Computed values

With optB86b-vdW, we obtain for Lu2I2Cl (C2/m) a magnetic moment of 0.00 Bohr magnetons per atom.